ωB97M-V//ωB97X-D3(BJ) predicts that the gas-phase dissociative electron attachment e⁻ + Ir(allyl)2 → Ir(allyl)⁻ + allyl (remark: not checked against measurements) has a thermodynamic threshold energy at 0 K of 3.03 eV.
RPBE//rev-vdW-DF2 gives NO adsorbed on the Ni/Si termination of NiSi(111) (remark: the same calculation in rev-vdW-DF2 missed its lab check) an energy of adsorption (negative = exothermic) of -1.91 eV and a formation energy relative to NH3(g), H2O(g) and H2(g) of 2.18 eV.
ωB97M(2) with measured sublimation enthalpies and rev-vdW-DF2's formation energy of the solid gives the deposition of MoSi2(s) from Mo(CO)6(g) and 4 SiH3Cl(g), releasing 2 SiCl2(g), 6 CO(g) and 6 H2(g) (remark: the same calculation in ωB97M-V missed its lab check) a ΔH(298 K) of reaction of 4.16 eV.
r²SCAN+rVV10 gives a 4-atom Bi cluster on Si(100)-(2×1), with one H on each dimer atom (lowest flat-lying form) (remark: the flat form isn't level) a shortest Bi-Bi internuclear distance in the cluster of 2.93 angstrom, a shortest interatomic distance to H in the surface of 2.97 angstrom, a net Bader charge of the cluster of 0.09 e, a sum of the Hirshfeld spin moments of the cluster atoms of 0.0 Bohr magnetons and an adhesion energy relative to the free cluster frozen in its supported geometry (positive = bound) of 0.43 eV.